| crystal | symmetry | system | theory | remark | result | observed |
|---|---|---|---|---|---|---|
| WSeTe | - | freestanding sheet | HSEsol | - | computed width of the largest electronic gap close to E_F 2.011 eV; computed E_LUMO − E_HOMO 2.011 eV | - |
| HfSnS2Se2 | P2/m | freestanding sheet, 1 layer | LDA | doubtful | DOS near E_F (about ±0.2 eV) 0.169 states/eV per atom | - |
| Ge5SiN8 | I-4 | neutral V_N (next to 2 Ge and 1 Si), 28-atom cell | PBEsol | doubtful: the moment doesn't fit the electron count, so bands are partly filled on this k-mesh | net μ_spin per cell 0.579 μ_B; highest spin moment of any atom 0.123 μ_B | - |
| La2O2Se (11-20) | P-3m1 | 6.1 Å film | SevenNet-0+D3(BJ) (machine-learned potential) | - | surface energy per unit area 1.00 J/m2 | - |
| Si5P6O25 | R-3 | - | r2SCAN | - | computed width of the largest electronic gap close to E_F 6.344 eV; computed E_LUMO − E_HOMO 6.344 eV | - |
| Hf2Ta3 (100) | C2/m | 20.7 Å film | PBEsol | - | DOS near E_F (about ±0.2 eV) 1.245 states/eV per atom | - |
| SnSi2Ge3N8 | Pm | - | PBEsol | - | total (electronic + ionic) dielectric constant 10.8 | - |
| NiSi (001) | Pmmn | 9.4 Å film | r2SCAN | - | computed band gap 0.00 eV | bulk NiSi (Pnma): band gap = 0 eV (metallic, no gap) |
| Au2AgSn3 | P-6m2 | - | LAK | doubtful: it includes the strain energy of another functional's geometry | ΔH_f 0.10 eV per atom | - |
| wurtzite AlAs | P63mc | (11-20) surface, 8.0 Å film | RPBE | doubtful: it includes the strain energy of another functional's geometry | surface energy per unit area 0.56 J/m2 | - |
| PdZnAl4 (100) | I422 | 9.3 Å film | LDA | doubtful | DOS near E_F (about ±0.2 eV) 0.342 states/eV per atom | - |
| W2MoS3Se3 | Cm | freestanding sheet, 1 layer | rev-vdW-DF2 | - | reciprocal of the direction-averaged inverse hole effective mass 0.515 m₀ | - |
| TaSiAs (100) | P4/nmm | 3.5 Å film | PET-OMat-S (machine-learned potential) | - | surface energy per unit area 1.45 J/m2 | - |
| SnHf3O8 | Immm | - | SevenNet-l3i5 (machine-learned potential) | - | ΔH_f -3.05 eV per atom | - |
| AlBN2 | P3m1 | (11-20) surface, 8.6 Å film | HSE06@PBE | - | computed band gap 3.91 eV | - |
| BiSbSeTe2 | - | freestanding sheet | HSE06 | - | computed band gap 1.23 eV | - |